First-principles data

Within r²SCAN, CsRbH₂Cl₄ (I422) (pressurized to 0.5 GPa) (remark: doubtful) is found to have a reciprocal of the direction-averaged inverse hole effective mass of 1.457 m_e.
Au2HfSSe2 (C2/m) was studied in WC, where its V/N equals 22 Å3/atom.
Within mBEEF, In₃Ga₅P₇Sb (Pm) (remark: doubtful: it includes the strain energy of another functional's geometry) is found to have a formation energy per atom of -0.3 eV atom⁻¹.
Within vdW-DF-C09, In₂Ga₂SSe₃ (Pm) is found to have a reciprocal of the direction-averaged inverse hole effective mass of 0.291 m_e.
Within BEEF-vdW, WCo₃ (R-3m) (lattice parameters set to NbCo₃ values) is found to have a net magnetization of 0.2 μB per atom.
SnCdSSe (Pm) (lattice parameters set to SnGeSSe values) was studied in LDA, where its density of states within about 0.2 eV of the Fermi energy equals 0.079 states/eV per atom.
V₂Se₅ (Pmmn) was studied in r2SCAN+rVV10, where its V/N equals 28 Å3/atom.
AgCo₃CuAl₃ (P4mm) was studied in MACE-MPA-0 (machine-learned potential), where its V/N equals 13 Å3/atom.
HgInTeI (P3m1) (under biaxial strain of +0.8% in the (0001) plane) was studied in HSE06+D3, where its a equals 4.372 Å, its c lattice constant equals 9.105 Å, its ρ_calc equals 6.278 g/cm^3, its average distance from each atom to its closest neighbor equals 2.801 Å, its shortest In–neighbor distance in the first coordination shell equals 2.671 Å and its maximum distance from In to its first-shell neighbors equals 2.846 Å.
CdBiO₂F (P2₁/m) was studied in SevenNet-0+D3(BJ) (machine-learned potential), where its V/N equals 17 Å3/atom.
Pd₅Ag₂Te (I4mm) (ε = +2.4% along [001], all other strain components zero) was studied in PBEsol, where its density of states within about 0.2 eV of the Fermi energy equals 0.512 states/eV per atom, its E(ε) − E(0) equals 5.559 meV per atom and its σ (uniaxial, tension positive) equals 4.417 GPa.
Within LDA, Cd4Sn3Se2Te5 (R3m) is found to have a density of states within about 0.4 eV of the Fermi energy of 0.195 states/eV per atom.